DFT results

We ran PBEsol on rhombohedral Cd₅S₃Se₂ (space group R3m) and found that its electron effective mass is 0.08 m_0. When Sr2HfZrO6 (space group C2/m) is calculated with MS2, the electron effective mass is 0.60 m_0. We ran rSCAN on rhombohedral LaYLuScO₆ (space group R3) and found that its electron effective mass is 0.62 m_0. When monoclinic Sc₂AlGa₃N₆ (space group Pm) is calculated with PBEsol, the electron effective mass is 0.24 m_0. We ran PBE on trigonal YIn₂N₃ (space group P-3m1) and found that its electron effective mass is 0.12 m_0. We ran r2SCAN+rVV10 on ScPbPBr2 (space group P-6m2) (on the lattice of ScPbPI2) (remark: doubtful) and found that its electron effective mass is 1.64 m_0. We ran r²SCAN on monoclinic Sc₂YGaSiO₈ (space group Cm) and found that its electron effective mass is 0.71 m_0. We ran PBE on KF (space group Fm-3m) and found that its electron effective mass is 0.54 m_0. We ran PBE on monoclinic Y₂GeSiO₇ (space group Cm) (under uniaxial strain of +1.5% in the [001] direction) and found that its electron effective mass is 0.50 m_0. We ran LDA on monoclinic CdZnS₂ (space group Cm) (under uniaxial strain of +1% in the [001] direction) and found that its electron effective mass is 0.15 m_0. When thortveitite-type cadmium diarsenate is calculated with r²SCAN, the electron effective mass is 0.29 m_0. We ran PBEsol on tetragonal PbSnO₃ (lead metastannate) (space group P4mm) and found that its electron effective mass is 0.26 m_0. When cubic Mg₂ZrTiO₆ (space group Fm-3m) is calculated with PBEsol, the electron effective mass is 0.27 m_0. When orthorhombic Zn₅SSe₃Te (space group Imm2) (under biaxial strain of +3% in the (001) plane) is calculated with PBEsol, the electron effective mass is 0.09 m_0. We ran r²SCAN on monoclinic HfZr₂SiO₈ (space group C2/m) (remark: doubtful) and found that its electron effective mass is 0.74 m_0. We ran GFN1-xTB (tight binding) on orthorhombic W₃MoSe₈ (space group Pmm2) (ε_biax = +1.5% in the (010) plane, all other strains zero) (remark: doubtful) and found that its electron effective mass is 0.96 m_0. When monoclinic SnBr₄ (tetrabromostannane) (space group P2₁/c) (shear strain of +1.5% between the [010] and [001] directions) is calculated with r2SCAN+D3(BJ), the electron effective mass is 0.73 m_0. We ran PBEsol on hexagonal Li₈GeO₆ (space group P6₃cm) (under uniaxial strain of +1% in the [1-100] direction) and found that its electron effective mass is 0.61 m_0. We ran r²SCAN on rhombohedral LaSbSc₂O₆ (space group R32) (external pressure of 12 GPa) and found that its electron effective mass is 0.41 m_0. We ran PBE on KCaBr2I (space group Pmma) and found that its electron effective mass is 0.38 m_0. We ran r2SCAN+rVV10 on rhombohedral CdCO₃ (cadmium(II) carbonate) (space group R-3c) (lattice fixed to that of MgCO₃) and found that its electron effective mass is 0.68 m_0. We ran PBEsol on monoclinic TiSnPt₂S₈ (space group C2/m) and found that its electron effective mass is 0.37 m_0. When monoclinic Sn₄SSe₇ (space group Pm) is calculated with r2SCAN+D3(BJ) (remark: doubtful), the electron effective mass is 0.34 m_0. We ran r²SCAN on monoclinic La₃ScO₆ (space group Cm) (lattice fixed to that of La₃YO₆) and found that its electron effective mass is 1.81 m_0.